First-principles data

DFT (PBE) predicts that a freestanding sheet of ordered Mg$_{0.5}$Cd$_{0.5}$Cl$_{2}$ has an E$_{vac}$ − E$_{VBM}$ of 7.90 eV.